DFT results

Compound, Space group, System, Method, Remark, Surface energy γ [J m⁻²]
GdNi4As2, #136, "(100) face, 7.2 Å film", DFT-HSE06, doubtful: it includes the strain energy of another functional's geometry, 1.2
MgSc2Au2, #127, "(100) face, 19.1 Å film", PET-OMat-S (machine-learned potential), -, 1.3